Computed values

| formula | space group | functional | harmonic average of the effective mass of holes over crystal directions [m₀] |
|---|---|---|---|
| LuO₃Y | R-3c | DFT-r2SCAN | 0.803 |